First-principles data

Crystal & Space group & System & expt. & Method & Remark & Heat of formation [eV per atom] \\
\hline
WTiMoS$_6$ & Cm, #8 & free-standing 2D crystal, 1-layer & - & optB88-vdW & doubtful: it includes the strain energy of another functional's geometry & -1.1 \\
RbAgHfTe$_3$ & P2$_1$/m, #11 & - & - & PBEsol & - & -0.8 \\
Mn2NiZn & P4/mmm & - & - & PBE & doubtful: it includes the strain energy of another functional's geometry & 0.0 \\
monoclinic InSe & C2/m, #12 & - & InSe (rhombohedral, R3m): formation enthalpy = -118 kJ/mol (298 K) & PBE+D3 & doubtful: it includes the strain energy of another functional's geometry & -0.5 \\
Pb$_4$S$_2$SeTe & Cm, #8 & - & - & LDA & doubtful: it includes the strain energy of another functional's geometry & -0.5 \\
EuSrAsI & R3m, #160 & - & - & PET-OMat-S (machine-learned potential) & - & -1.5 \\
Ga2AlNAs2 & I-4m2 & - & - & PBE & - & -0.2 \\
NaLiSe & F-43m, #216 & - & - & SevenNet-l3i5 (machine-learned potential) & - & -1.1 \\
GaBAsN & Cm, #8 & - & - & PBEsol & - & -0.2 \\
YNi$_2$Rh$_3$ & Cmmm, #65 & - & - & LDA & doubtful: it includes the strain energy of another functional's geometry & -0.3 \\
NbW2Si6 & C2/m & - & - & MACE-MPA-0 (machine-learned potential) & - & -0.4 \\
Cd$_5$S$_2$SeTe$_2$ & R3m, #160 & - & - & PBEsol & - & -0.5 \\
ordered Hg$_{0.5}$Zn$_{0.5}$Se & P3m1, #156 & - & - & LAK & doubtful: it includes the strain energy of another functional's geometry & -0.4 \\
CsGaS2-mC16 & C2/c & - & - & PET-OMat-S+D3(BJ) (machine-learned potential) & - & -1.2 \\
ordered Na$_{1.5}$Li$_{1.5}$Bi & P-6m2, #187 & - & - & PBE+D3 & doubtful: it includes the strain energy of another functional's geometry & -0.4 \\
KAuS & Cmcm, #63 & - & - & PET-OMAD-S (machine-learned potential) & - & -0.7 \\